Within LDA + Landauer transport, Co_Al substitution at the Σ3 (111)[1-10] STGB in CsCl-type NiAl (7.04 solutes per nm² of boundary) (remark: the same calculation in r2SCAN missed its lab check on pure metals' clean boundaries; the functionals differ widely on the added resistance; what a magnetic solute adds depends strongly on the functional; may not be converged) is found to have an increase in resistance-area product over the clean boundary of 0.82 fΩ m², a specific resistance of 1.50 fΩ m², a ⟨R⟩, average electron reflection probability of 61.9 % and a Landauer–Büttiker conductance per unit area of 0.4132 ×10¹⁵ S/m². Within PBEsol + Landauer transport, Mg on the Si site at the (110) twin boundary in MnP-type NiSi (1.47 solutes per nm² of boundary) (remark: the same calculation in r2SCAN missed its lab check on pure metals' clean boundaries; may not be converged) is found to have an increase in resistance-area product over the clean boundary of 0.090 fΩ m², a specific resistance of 1.24 fΩ m², a ⟨R⟩, average electron reflection probability of 43.3 % and a Landauer–Büttiker conductance per unit area of 0.3499 ×10¹⁵ S/m². Sc at the (11-21)[1-100] symmetric tilt grain boundary in hcp Ru (substituting for Ru, 2.39 solute atoms per nm²) was studied in PBEsol + Landauer transport (remark: the same calculation in r2SCAN missed its lab check on pure metals' clean boundaries; may not be converged), where its increase in resistance-area product over the clean boundary equals 0.178 fΩ m², its specific resistance equals 0.576 fΩ m², its ⟨R⟩, average electron reflection probability equals 47.3 % and its Landauer–Büttiker conductance per unit area equals 0.8217 ×10¹⁵ S/m². Within PBEsol + Landauer transport, S substituting for Al at the (211) twin boundary in θ-CuAl2 (2.71 solute atoms per nm²) (remark: the same calculation in r2SCAN missed its lab check on pure metals' clean boundaries; may include another fault beside the boundary; may not be converged) is found to have an increase in resistance-area product over the clean boundary of 0.271 fΩ m², a specific resistance of 1.14 fΩ m², a ⟨R⟩, average electron reflection probability of 52.9 % and a Landauer–Büttiker conductance per unit area of 0.4651 ×10¹⁵ S/m². H_i at the (131) twin boundary in TiSi2 (C54) (1.37 solute atoms per nm², with a the shortest axis and c the longest) was studied in LAK + Landauer transport (remark: the same calculation in r2SCAN missed its lab check on pure metals' clean boundaries; may not be converged), where its increase in resistance-area product over the clean boundary equals 0.030 fΩ m², its specific resistance equals 1.94 fΩ m², its ⟨R⟩, average electron reflection probability equals 54.9 % and its Landauer–Büttiker conductance per unit area equals 0.2832 ×10¹⁵ S/m². the B-doped Σ7 (321)[-111] symmetric tilt grain boundary of bcc Mo (interstitial, 1.08 solute atoms/nm²) was studied in PBEsol + Landauer transport (remark: the same calculation in r2SCAN missed its lab check on pure metals' clean boundaries; may not be converged), where its increase in resistance-area product over the clean boundary equals -0.003 fΩ m², its specific resistance equals 0.736 fΩ m², its ⟨R⟩, average electron reflection probability equals 47.6 % and its Landauer–Büttiker conductance per unit area equals 0.6465 ×10¹⁵ S/m². Within LDA + Landauer transport, the Co-decorated Σ13 [-111](431) symmetrical tilt boundary in fcc copper (solute in place of Cu, solute density per area 3.07 nm⁻²) (remark: the same calculation in r2SCAN missed its lab check on pure metals' clean boundaries; the functionals differ widely on the added resistance; what a magnetic solute adds depends strongly on the functional; may not be converged) is found to have an increase in resistance-area product over the clean boundary of 0.305 fΩ m², a specific resistance of 0.442 fΩ m², a ⟨R⟩, average electron reflection probability of 33.9 % and a Landauer–Büttiker conductance per unit area of 0.7668 ×10¹⁵ S/m². P at the Σ5 (210)[001] symmetric tilt grain boundary in fcc Ir (substituting for Ir, 6.05 solute atoms per nm²) was studied in PBEsol with spin–orbit coupling + Landauer transport (remark: the same calculation in r2SCAN missed its lab check on pure metals' clean boundaries; the solute changed the boundary's structure; may not be converged), where its increase in resistance-area product over the clean boundary equals 0.346 fΩ m², its specific resistance equals 0.842 fΩ m², its ⟨R⟩, average electron reflection probability equals 62.2 % and its Landauer–Büttiker conductance per unit area equals 0.7390 ×10¹⁵ S/m².